First-principles data

formula, symmetry, system, functional, remark, result
amorphous In-Ga-Zn oxide (In:Ga:Zn = 1:4:1), -, "O atom (bonded to 1 In and 2 Ga at 1.86 to 2.11 Å), defect-free, quenched sample 7", r²SCAN with semicore states, such values missed their lab check; a learned potential made the glass, quadrupole coupling C_Q of ¹⁷O 5.61 MHz
unmodified rhodium (111), -, "ordered monolayer of the amine C12H27N (R-NH2 → RNH2*, R = dodecyl), 5.36 molecules per square nanometre, with 1 in the computational cell", r²SCAN+rVV10 on rev-vdW-DF2 geometries, not checked against measurements, "reaction energy per molecule (from the uncoated surface and the gas, negative if favourable) -1.97 eV; work function of the uncoated surface 5.25 eV"
hydroxylated wurtzite ZnO(0001) with a bridging OH density of 5.6 × 10¹⁴ cm⁻², -, "surface Zn atom (bonded to 4 O; 1.2 Å below the adsorbate-free surface's top heavy atom; one of 5 alike) beside reacted SiHMe3 (split into C3H9Si (on O) and H (on Zn)), surface coverage 0.92 nm⁻²", HSE06 ΔSCF on r²SCAN+rVV10 geometries, "its lab check passed, but had no case like this; the slab has an unscreened polarization field; the slab's own field lowers the top's lines by roughly 0.2 eV against the substrate's; other products may be lower", core-level Zn 2p3/2 binding-energy shift (relative to the substrate's own line) 0.59 eV
amorphous oxide of Ga and Zn in the atomic ratio 1:2, -, "Ga atom (bonded to 5 O; 3.71 Å from the defect) at interstitial H (charge -1; as a hydroxyl; nearest metals Zn at 2.5 Å, Ga at 2.5 Å, Zn at 2.6 Å, Ga at 2.7 Å and Zn at 2.8 Å)", HSE06 on r²SCAN geometries, "such values missed their lab check; a learned potential made the glass; it may ionize in a larger cell; metals trap two of the electrons, and in HSE06 such forms are almost never as stable as charge +1; the sign means little, as η is near 1", quadrupole coupling C_Q of ⁷¹Ga 30.0 MHz
Cu(111) (clean surface), -, "C atom (bonded to H and 2 C, and to Cu of the surface; one of 3 alike) of intact adsorbed (1,3-cyclohexadiene)(methylcyclopentadienyl)iridium, surface coverage 0.67 nm⁻²", r²SCAN+rVV10, "partly dissociated, with a bond stretched by over 18%", bond length C-H 1.08 Å; shortest bond length C-C 1.39 Å; longest bond length C-C 1.48 Å; bond length C-Cu (to the surface) 2.29 Å; height above the adsorbate-free surface's top heavy atom 2.4 Å
ordered Hf0.5Zr0.5O2, Pc, "defect pair of carbon on the oxygen site and scandium on the hafnium site, polar orthorhombic phase, Hf and Zr in alternate (001) planes, charge +2, spin 1/2, on the O site with 1 Hf and 2 Zr at a mean 2.11 Å, about C1 symmetry, nucleus: O with 2 Zr at 2.12 to 2.26 Å, 1 Sc at 2.15 Å and 1 Hf at 2.20 Å, 2.68 Å from the atom with the most spin", PBEsol on HSE06 geometries, -, isotropic ¹⁷O hyperfine coupling a -7.98 MHz; axial ¹⁷O hyperfine coupling b (A∥ = a + 2b) -2.29 MHz; quadrupole coupling eQVzz/h of ¹⁷O -1.27 MHz; net spin on the atom (in its Voronoi cell) 0.018 electrons
Gd-doped polar orthorhombic HfO2 (Pca2₁) with Gd on 6.25% of cation sites and charge-compensating vacancies on 1.56% of O sites, -, "(111)-oriented film at +1% biaxial strain, single Hf30Gd2O63 special quasirandom structure, lowest unconstrained polarization-switching path found for 32 formula units", r²SCAN+rVV10, not checked against measurements; the saddle is unconfirmed, switching barrier 40.0 meV per formula unit
MgO, Fm-3m, "defect pair of boron on the magnesium site and scandium on the magnesium site, charge -1, spin 1/2, about Cs symmetry, nucleus: Sc with 6 O at 2.05 to 2.41 Å and 1 B at 2.38 Å, part of the defect, 2.38 Å from the atom with the most spin", DD-PBE0 on HSE06 geometries, transition-metal guests' couplings missed their lab check, isotropic ⁴⁵Sc hyperfine coupling a -5.48 MHz; axial ⁴⁵Sc hyperfine coupling b (A∥ = a + 2b) 8.49 MHz
an extra Ir atom in amorphous Zn2SiO4, -, "charge 0, mean over cells", DD-PBE0 on r²SCAN geometries, not checked against measurements; a learned potential made the glass; charge or spin leaves the guest in some cells; an electronic state is unsure, barrier to migrate 10 Å from its lowest site 2.48 eV
amorphous In-Ga-Zn oxide (In:Ga:Zn = 1:2:1), -, O atom (of those within 4 Å) whose 1s level changes most at an O vacancy (charge +2), LAK on r²SCAN geometries, such values missed their lab check; a learned potential made the glass; some sites aren't minima in HSE06; some sites include a lasting rearrangement of the glass, "size of the quadrupole coupling C_Q of ¹⁷O (mean over the 3 sites where it's bonded to 3 Ga) 5.41 MHz; size of the quadrupole coupling C_Q of ¹⁷O (mean over the 3 sites where it's bonded to 2 In and 1 Ga) 4.77 MHz; size of the quadrupole coupling C_Q of ¹⁷O (mean over the 3 sites where it's bonded to 1 In and 2 Ga) 4.82 MHz; size of the quadrupole coupling C_Q of ¹⁷O (mean over the 4 sites where it's bonded to 1 In, 2 Ga and 1 Zn) 3.31 MHz"
non-crystalline In–Ga–Zn oxide with [In]:[Ga]:[Zn] = 3:1:1, -, "O atom (bonded to 3 In and 1 Ga; 2.78 Å from the defect) at an O vacancy with one H 4.0 Å away (charge -1; as H on metal; the missing O was bonded to 2 In and 2 Zn; the metals nearest to the vacant site are Ga at 1.6 Å, In at 1.6 Å, Zn at 2.1 Å, Ga at 3.2 Å and Zn at 3.4 Å)", r2SCAN meta-GGA, "such values missed their lab check; a learned potential made the glass; it may ionize in a larger cell; metals trap two of the electrons, and in HSE06 such forms are almost never as stable as charge +1; the sign means little, as η is near 1", quadrupole coupling C_Q of ¹⁷O 1.19 MHz; field-gradient asymmetry η 0.98
an O vacancy with added F near the interface of amorphous HfO2 on amorphous SiO2, -, 2.7 Å into the amorphous HfO2 from interface 1, HSE06 hybrid DFT, one site in one model; a metastable level; the glass itself may hold the carrier; this method missed its lab check, transition level above valence band of amorphous HfO2 (+1/0) 4.85 eV
2H-AlN, -, "defect pair of magnesium on the aluminum site and silicon on the aluminum site, charge 0, atom: Mg with 4 N at 2.01 to 2.07 Å, part of the defect", r²SCAN ΔSCF, "such values missed their lab check, which had only other elements; the frozen core may make Mg's shifts 10 to 20% too large", core-level Mg 2p binding-energy shift (relative to Mg on Al's site at charge -1) 0.65 eV; initial-state part of the Mg 2p shift (relative to Mg on Al's site at charge -1) 0.63 eV; final-state (screening) part of the Mg 2p shift (relative to Mg on Al's site at charge -1) 0.02 eV
H-passivated Si(100)-2×1 surface made up of H–Si–Si–H dimers, -, "band of the skeletal bend at Si bonded to B and three Si (mixed with the torsion of BH2 bonded to B; motion of the slab's own bonds; one mode per cell) at the reacting site after the step Si-H* + B2H6 → Si-B2H5* + H2, 1.2 nm² surface cell", rev-vdW-DF2, not checked against measurements; the product may have lower forms, "infrared intensity (per cell, field normal to the surface) 0.2 km/mol"
gas-phase dissociative ionization e⁻ + As(SMe)3 → As(SMe)2⁺ + SMe + 2 e⁻, -, -, PBE0-D3(BJ)//ωB97X-D3(BJ), not checked against measurements, thermochemical threshold energy at 0 K 9.23 eV
4H-SiC, P63mc, "chlorine at an interstitial site, 4H polytype, +1 charge state, free-carrier scattering neglected, directionally averaged", HSE06 (partly with r²SCAN force constants) + T-matrix and Boltzmann transport, the same calculation in r2SCAN missed its lab check on dopants that give free carriers; the defect's scattering is probably a little low, lattice thermal conductivity at 300 K (1e17 defects/cm³) 470 W/(m K); lattice thermal conductivity at 300 K (1e18 defects/cm³) 457 W/(m K); lattice thermal conductivity at 300 K (1e19 defects/cm³) 381 W/(m K); lattice thermal conductivity at 300 K (1e20 defects/cm³) 221 W/(m K); lattice thermal conductivity at 300 K (1e21 defects/cm³) 100 W/(m K)
"aqueous reaction Si(NHSiH3)F2-NHSiH3 + F⁻ + NH4⁺ (Si–N cleavage, silicon nitride cluster model)", -, associative route in 1 M pre-associated etchant with 3 extra explicit solvent waters, ωB97M-V/SMD//B3LYP-D4, this method missed its lab check; the change with temperature is unreliable; a lower path may exist; ωB97M-V's Si-N barriers are far below those from measured etch rates, "Gibbs energy barrier at 80 °C (largest rise from the reactants or any minimum reached first) 52.2 kJ/mol; log10 of the Eyring rate per bond in s⁻¹ (80 °C, 1 mol/L of preassociated etchant) 5.1"
reduced-density amorphous InGaZnO4 (ρ = 4.75 g cm⁻³), -, "O atom (neighbours Zn at 1.94 Å (which has 4 O), Zn at 2.13 Å (4 O), In at 2.17 Å (4 O), In at 2.17 Å (5 O); 5.19 Å from the defect) at an O vacancy (charge +1; the missing O was bonded to 1 In, 1 Ga and 2 Zn; nearest metals Ga at 2.0 Å, In at 2.1 Å, Zn at 2.7 Å, Zn at 2.8 Å and In at 3.3 Å)", LAK on r²SCAN geometries, a learned potential made the glass; this form is never the stable one in HSE06, net s spin on the atom (in its PAW sphere) 0.007 electrons; net p spin on the atom (in its PAW sphere) 0.056 electrons
Al(C2H5)3Br on Al-terminated ZrAl3(110) with the ZrAl₃-type (D0₂₃) structure, -, -, RPBE//rev-vdW-DF2, the same calculation in rev-vdW-DF2 missed its lab check, "formation energy (against Al(s), HBr(g), CH4(g) and H2(g)) 3.46 eV"
"HfO2(-111) (monoclinic, hydroxylated, 2.3 terminal OH + 2.3 bridging OH + 2.3 H2O per nm²)", -, "O atom (bonded to C; accepting an H bond from O; one of 5 alike) of intact adsorbed Mo(CO)6, surface coverage 0.76 nm⁻²", HSE06 ΔSCF on r²SCAN+rVV10 geometries, "its lab check passed, but had no case like this", "core-level O 1s binding energy (from the vacuum level of the adsorbate-free surface, calibrated to one measured line) 539.35 eV; core-level O 1s binding-energy shift (relative to the substrate's own line) 4.62 eV"
otherwise bare GaAs(110), -, "reaction Cl* + H* → HCl(g) (recombinative desorption) at two bonded surface atoms (Ga-Cl and As-H), 1.35 nm² supercell", rev-vdW-DF2//r²SCAN+rVV10, not checked against measurements, "reaction energy (to the separated products) 1.12 eV; reaction energy (to the adsorbed products, before desorption) 0.87 eV; desorption energy of the gaseous product 0.25 eV"
HfB2, P6/mmm, "oxygen trapped by the boron vacancy, B vacancy creation plus O insertion beside 1 B, chemical potentials set by O2 gas and pure boron", r²SCAN+rVV10 on rescaled r²SCAN geometries, not checked against measurements, solution energy (without zero-point energy) 1.77 eV; solution energy (with zero-point energy from r2SCAN) 1.81 eV
amorphous SiO2 with 4.1 OH per nm², -, "band of the O-H stretch of hydrogen-bonded OH bonded to Si (the lower in wavenumber of 2 such; one mode per cell) at the reacting site before the step O-H* + O-Si(nPr)Cl2* → (O)2Si(nPr)Cl* + HCl (earlier: Si(nPr)Cl3 binds at O-H and loses Cl as HCl), 1.5 nm² cell", r²SCAN+rVV10, "not checked against measurements; one small patch, and a learned potential made the glass", "infrared intensity (per cell, field normal to the surface) 0.1 km/mol"
hydrogen-passivated Ge(100)-2×1 surface with one hydrogen atom on each dimer atom, -, "etch step (*Ge)2(*GeH)Ge(OH) + HF(g) → (*Ge)(*GeH)GeF(OH) + *GeH (HF breaking the Ge-Ge back bond), cell area 1.28 nm²", rev-vdW-DF2//r²SCAN+rVV10, r2SCAN+rVV10 missed its lab check on barriers, activation barrier (from the adsorbed state) 1.73 eV; transition-state energy (relative to the separated reactants) 1.09 eV; reverse barrier 0.99 eV
gas-phase dissociative electron attachment e⁻ + Pt(MeCp) → Pt + MeCp⁻, -, -, CCSD(T)//ωB97X-D3(BJ), not checked against measurements; a ground state's spin is unsure, thermochemical threshold energy at 0 K 1.05 eV
Y-doped polar orthorhombic HfO2 (Pca2₁) with Y on 12.5% of cation sites and charge-compensating vacancies on 3.12% of O sites, -, "ε = -2% (biaxial), (001) film, Hf28Y4O62 SQS supercell, uniform P reversal along the tetragonal-mediated path", HSE06 on r²SCAN+rVV10 geometries, -, calculated band gap (at the transition state) 5.67 eV
transition state for conversion of Ti(NH2)3F and NH3 into Ti(NH2)4 and HF by homogeneous vapor-phase protonolysis, -, singlet reaction channel, ωB97X-D3(BJ), -, magnitude of the imaginary frequency 140 cm-1; total Hirshfeld charge on the first reactant's atoms -0.05 e
B3 AlSb, -, "tantalum on the aluminum site, defect conc. 1E20/cm³, zero charge, 2 unpaired e⁻, temp. 300 K, relaxation-time approx.", r²SCAN + T-matrix and Boltzmann transport, this method missed its lab check; leaves out scattering by the defect's spin or reorientation, phonon frequency (below which 50% of the heat is carried) 1.8 THz; phonon mean free path (below which 50% of the heat is carried) 150 nm
"wurtzite AlN alloyed with Li and V at 12.5% and 12.5% of the cation sites, respectively", -, "stress-free, single Al36Li6V6N48 special quasirandom structure, lowest-barrier path found without constraints for polarization reversal in 48 formula units", HSE06 on r²SCAN+rVV10 geometries, "not checked against measurements; a structure wasn't relaxed in its final electronic state; a structure has almost no gap, so the k-mesh may be too coarse; sensitive to the k-mesh or electronic state", switching barrier 58.9 meV per formula unit
amorphous oxide of In and Zn in the atomic ratio 1:1, -, "O atom (bonded to 3 In and 1 Zn; 2.61 Å from the defect) at an O vacancy holding one H (charge -1; as H on metal; the missing O was bonded to 1 In and 3 Zn; nearest metals Zn at 2.2 Å, Zn at 2.2 Å, Zn at 2.2 Å, In at 2.3 Å and Zn at 2.7 Å)", r2SCAN meta-GGA, "such values missed their lab check; a learned potential made the glass; it may ionize in a larger cell; metals trap two of the electrons, and in HSE06 such forms are almost never as stable as charge +1", quadrupole coupling C_Q of ¹⁷O 3.40 MHz; field-gradient asymmetry η 0.88
bare NiAl(110) surface, -, "ordered monolayer of the phosphonic acid C18H39O3P (R-PO(OH)2 → RPO3H* + ½ H2, R = octadecyl), 3.46 molecules per square nanometre, with 2 in the computational cell", r²SCAN+rVV10 on rev-vdW-DF2 geometries, this kind of calculation missed its lab check; such changes were mostly too negative, change in work function on coating -1.84 eV
protolytic elimination of HCl from InCl3 + CH3SH to form In(CH3S)Cl2 in the gas phase, -, -, CCSD(T)//ωB97X-D3(BJ), "the same calculation in ωB97M-V missed its lab check on activation energies; the saddle lies below the separated products; its basis overbinds saddles with such heavy atoms, so the barrier is probably too low", "activation enthalpy at 298 K (from separated reactants, singlet path) -8.5 kJ/mol"